## amorphous Zn70Hf30 oxide
r²SCAN+rVV10 results
remark: a learned potential made the glass
ρ: 7.054 g/cc
Young's modulus of elasticity: 105 GPa
⟨CN_cation⟩: 4.81
bond length (mean): 2.031 Å
energy of formation from the elements: -2.37 eV/atom